[HSE] CdZn2O3 (space group P3m1): theoretical smallest valence-to-conduction band gap at the same k-point = 1.594 eV
[PET-OMat-S (machine-learned potential)] SrZnGa (space group P63/mmc): G_Hill = 19.63 GPa, VRH-averaged elastic modulus E = 49.70 GPa, elastic stiffness c11 = 79.67 GPa, elastic stiffness c12 = 23.18 GPa, elastic stiffness c13 = 29.03 GPa, elastic stiffness c33 = 31.66 GPa
[PET-OMAD-S (machine-learned potential)] Mg2CuAlSe4 (space group I-42m), +1.5% equibiaxial strain in (100): mean atomic volume = 23.8 Å^3/atom
[HSE] ScInW2N6 (space group Pm), -2% equibiaxial strain in (100): mean atomic volume = 13.9 Å^3/atom